Simulation summary

r2SCAN meta-GGA run on NiSi2 (I4/mmm) finished: calculated energy gap = 0.00 eV
GGA-PBE run on Fe2Co2MnNi (P4/mmm), at the lattice parameters of Fe2Co2PtNi finished: calculated energy gap = 0.00 eV
HSE06@PBE run on MoS2, sheet, +1.6% uniaxial strain in its plane, at right angles to a shortest lattice vector finished: calculated energy gap = 2.30 eV
LAK run on CuAuSn8 (C222) finished: calculated energy gap = 0.00 eV
GGA-PBE run on TiVGe2Si2 (F222), ε_[100] = -0.8%, uniaxial finished: calculated energy gap = 0.00 eV
GGA-PBE run on K (Im-3m), at 3 GPa finished: calculated energy gap = 0.00 eV [lab value: K (bcc, Im-3m) at ambient pressure: band gap = 0 eV (a metal, no gap)]
PBE+D4 run on SrO (P63/mmc), initially wurtzite finished: calculated energy gap = 2.67 eV [lab value: SrO (Fm-3m): band gap = 5.77 eV]
GGA-PBE run on rock-salt LiCl, biaxially strained by +0.8% in the (110) plane finished: calculated energy gap = 6.15 eV [lab value: unstrained LiCl (NaCl structure, Fm-3m): band gap = 9.4 eV]
HSE06@PBE run on ordered InSe0.5S0.5 (R3m), +2.25% biaxial strain in (0001), no Poisson relaxation finished: calculated energy gap = 0.65 eV
DFT-LDA run on NiSc (Pm-3m), at the lattice parameters of NiTi finished: calculated energy gap = 0.00 eV
GW (G0W0 from PBE) run on CuPt-ordered In0.5Ga0.5P, biaxially strained by +3% in the (0001) plane finished: calculated energy gap = 0.95 eV [lab value: unstrained In0.5Ga0.5P (R3m): band gap = 1.8 eV (spontaneously ordered sample, approximate value)]
HSEsol run on wurtzite GaN (P63mc), at the lattice parameters of AlN finished: calculated energy gap = 3.71 eV [lab value: unstrained GaN (2H, P63mc): band gap = 3.4 eV]
HSE06@PBE run on Na2TaNbO6 (P4/mmm) finished: calculated energy gap = 3.59 eV
GGA-PBE run on CdHg2Te3 (C2), ε_[100] = +3%, uniaxial finished: calculated energy gap = 0.77 eV
GGA-PBEsol run on ordered AlAs0.25Sb0.75 (R3m) finished: calculated energy gap = 0.41 eV
GFN1-xTB (tight binding) run on 2H-WS2, biaxially strained by +3% in the (0001) plane finished: calculated energy gap = 1.19 eV [lab value: unstrained WS2 (P63/mmc): band gap = 1.35 eV (indirect)]
r2SCAN meta-GGA run on HfSiC2 (R3m) finished: calculated energy gap = 1.57 eV
DFT-LDA run on ordered Zr0.5Ti0.5Se2 (R-3m) finished: calculated energy gap = 0.00 eV
GGA-PBEsol run on IrCuAl2 (Cmme), +2.4% biaxial strain in (010), no Poisson relaxation finished: calculated energy gap = 0.00 eV
LAK run on HfZr2N3 (P-3m1) finished: calculated energy gap = 0.00 eV
DFT-LDA run on KGaO2 (P4/mmm) finished: calculated energy gap = 0.00 eV
r2SCAN meta-GGA run on Ag3Cu3N2 (P-4m2), [110] axis strained by +1.5%, remaining dimensions unchanged finished: calculated energy gap = 0.57 eV
DFT-LDA run on Rb3NbO8 (I-42m) finished: calculated energy gap = 2.72 eV
HSE06@PBE run on CaCO3 (Pnma), +2.4% biaxial strain in the (001) plane, other dimensions held finished: calculated energy gap = 6.93 eV